Simulation summary

trigonal BaCu₂S₂ (P3̄m1)
functional: DFT-PBEsol
wavenumber of the lowest-lying optical phonon at the Brillouin zone centre (negative if imaginary): 58.63 cm^-1

tetragonal AgCuHgSiSe₄ (I4̄)
functional: r2SCAN+D3(BJ)-ATM
remark: doubtful: the gap is so narrow that the bands may be inverted
harmonic average of the effective mass of holes over crystal directions: 0.137 m₀

tetragonal AgGa₅S₄Se₄ (P4̄2m)
functional: DFT-r2SCAN
harmonic average of the effective mass of holes over crystal directions: 0.816 m₀
maximum phonon frequency at Γ (simulation cell): 360.9 cm^-1

Sr2CdC3N6 (C2/m)
functional: DFT-r2SCAN
longitudinal sound speed in the polycrystalline material: 5.080 km s⁻¹
aggregate shear-wave velocity VS: 2.067 km s⁻¹
θD from elastic constants: 277.9 K